Computed values

Q: What does HSE06 hybrid DFT give for tetragonal BiOCl (remark: without LO-TO splitting)?
A: The top zone-centre optical mode is 508 cm⁻¹.